Calculated properties

amorphous 3:1:2 indium-gallium-zinc oxide, In atom (bonded to 5 O; 2.68 Å from the defect) at an O vacancy with one H 4.4 Å away (charge -1; as H on metal; the missing O was bonded to 3 In; the metals nearest to the vacant site are In at 1.5 Å, In at 2.2 Å, Ga at 2.5 Å, In at 2.7 Å and In at 3.5 Å) by HSE06 on r²SCAN geometries (remark: such values missed their lab check, which had only other elements; a learned potential made the glass; it may ionize in a larger cell; metals trap two of the electrons, and in HSE06 such forms are almost never as stable as charge +1; includes a lasting rearrangement of the glass) => ¹¹⁵In nuclear quadrupole coupling constant (C_Q) -233 MHz
amorphous 1:1:4 indium-gallium-zinc oxide, In atom (bonded to 4 O; 3.29 Å from the defect) at interstitial H (charge -1; as H on metal; nearest metals Zn at 1.9 Å, In at 1.9 Å, Zn at 2.2 Å, Zn at 2.5 Å and Zn at 3.2 Å) by DFT-r2SCAN (remark: such values missed their lab check, which had only other elements; a learned potential made the glass; usually not the lowest form at this charge; includes a lasting rearrangement of the glass; the sign means little, as η is near 1) => ¹¹⁵In nuclear quadrupole coupling constant (C_Q) 81 MHz, quadrupolar asymmetry 0.90
amorphous 5:1:3 indium-gallium-zinc oxide, In atom (bonded to 6 O at 2.05 to 2.51 Å), defect-free, melt-quenched sample 5 by LAK on r²SCAN geometries (remark: such values missed their lab check, which had only other elements; a learned potential made the glass) => ¹¹⁵In nuclear quadrupole coupling constant (C_Q) 247 MHz
amorphous In-Ga-Zn oxide (In:Ga:Zn = 10:1:1), In atom (bonded to 5 O at 2.08 to 2.24 Å), defect-free, quenched sample 5 by r²SCAN with semicore states (remark: such values missed their lab check, which had only other elements; a learned potential made the glass) => ¹¹⁵In nuclear quadrupole coupling constant (C_Q) 242 MHz
a-InGaO (In:Ga = 3:1), In atom (with a share of the trapped electrons; neighbours O at 2.13, 2.18, 2.21 and 2.23 Å; nearest metal In at 2.81 Å; 3.61 Å from the defect) at an O vacancy holding one H (charge -1; as H on metal; the missing O was bonded to 4 In; nearest metals In at 2.0 Å, In at 2.3 Å, In at 2.3 Å, In at 2.3 Å and In at 3.6 Å) by DFT-r2SCAN (remark: such values missed their lab check, which had only other elements; a learned potential made the glass; it may ionize in a larger cell; metals trap two of the electrons, and in HSE06 such forms are almost never as stable as charge +1; the sign means little, as η is near 1) => ¹¹⁵In nuclear quadrupole coupling constant (C_Q) 105 MHz, quadrupolar asymmetry 0.91
amorphous 1:4:1 indium-gallium-zinc oxide, In atom (bonded to 5 O at 2.04 to 2.44 Å), defect-free, melt-quenched sample 6 by r²SCAN with semicore states (remark: such values missed their lab check, which had only other elements; a learned potential made the glass) => ¹¹⁵In nuclear quadrupole coupling constant (C_Q) -302 MHz
a-InGaO (In:Ga = 1:2), In atom (bonded to 5 O; to 6 O without the defect; 2.20 Å from the defect) at an O vacancy (charge 0; the missing O was bonded to 2 In and 2 Ga; nearest metals Ga at 1.5 Å, In at 1.8 Å, In at 2.2 Å, Ga at 2.5 Å and Ga at 3.7 Å) by DFT-r2SCAN (remark: such values missed their lab check, which had only other elements; a learned potential made the glass) => ¹¹⁵In nuclear quadrupole coupling constant (C_Q) -181 MHz, quadrupolar asymmetry 0.35
amorphous In-Zn oxide (In:Zn = 2:1), In atom (bonded to 5 O; 2.56 Å from the defect) at interstitial H (charge -1; as a hydroxyl; nearest metals In at 2.4 Å, In at 2.5 Å, In at 2.6 Å, Zn at 2.6 Å and In at 2.9 Å) by HSE06 on r²SCAN geometries (remark: such values missed their lab check, which had only other elements; a learned potential made the glass; the structure isn't a minimum in HSE06; it may ionize in a larger cell; metals trap two of the electrons, and in HSE06 such forms are almost never as stable as charge +1; includes a lasting rearrangement of the glass) => ¹¹⁵In nuclear quadrupole coupling constant (C_Q) -177 MHz